crystal, space group, case, method, remark, Fermi contact term for ⁶¹Ni [MHz]
zinc-blende SiC, -, "substitutional nickel on the silicon site, 3C polytype, charge -1, spin 3/2, about Td symmetry, nucleus: Ni with 4 C at 1.98 Å, part of the defect and with the most spin", PBEsol on HSE06 geometries, "transition-metal guests' couplings missed their lab check; much of the isotropic part may be the PAW potential's error; the orbital term is left out, and may be large", 18.8
Si2N2O, Cmc21, "Ni on Si's site, charge 0, spin 2, about C1 symmetry, nucleus: Ni with 1 O at 1.77 Å and 3 N at 1.84 to 1.90 Å, part of the defect and with the most spin", r²SCAN on HSE06 geometries, "transition-metal guests' couplings missed their lab check; much of the isotropic part may be the PAW potential's error; the orbital term is left out, and may be large", 46.8